Computed values

Si₃Ti₄V (I4/mcm) was studied in PBEsol, fully quasi-harmonic, where its fully quasi-harmonic average linear thermal expansivity at 300 K using the PBEsol functional equals 7.9 ×10⁻⁶ K⁻¹.
Within PBEsol, fully quasi-harmonic, RhRuVZn (P4/nmm) is found to have a fully quasi-harmonic average linear thermal expansivity at 300 K using the PBEsol functional of 8.5 ×10⁻⁶ K⁻¹.
CuBS2 (I-42d) was studied in DFT (PBEsol), where its fully quasi-harmonic average linear thermal expansivity at 300 K using the PBEsol functional equals 7.7 ×10⁻⁶ K⁻¹ and its magnitude ratio of negative to positive mode contributions to the CTE at 300 K (PBEsol) equals 0.0 %.
Within DFT (PBEsol), Al₂CN₂Si (R3m) is found to have a fully quasi-harmonic average linear thermal expansivity at 300 K using the PBEsol functional of 3.1 ×10⁻⁶ K⁻¹ and a magnitude ratio of negative to positive mode contributions to the CTE at 300 K (PBEsol) of 1 %.
Within DFT (PBEsol), HfN₃Th (Pbam) is found to have a fully quasi-harmonic average linear thermal expansivity at 300 K using the PBEsol functional of 5.1 ×10⁻⁶ K⁻¹ and a magnitude ratio of negative to positive mode contributions to the CTE at 300 K (PBEsol) of 0.0 %.
Within PBEsol, fully quasi-harmonic, Co2BeSi (Fm-3m) is found to have a fully quasi-harmonic average linear thermal expansivity at 300 K using the PBEsol functional of 9.1 ×10⁻⁶ K⁻¹.
Hf₄In₃ (P6/mmm) was studied in PBEsol, fully quasi-harmonic, where its fully quasi-harmonic average linear thermal expansivity at 300 K using the PBEsol functional equals 10.5 ×10⁻⁶ K⁻¹.
Cs4KF5 (R-3m) was studied in PBEsol, fully quasi-harmonic, where its fully quasi-harmonic average linear thermal expansivity at 300 K using the PBEsol functional equals 62.4 ×10⁻⁶ K⁻¹.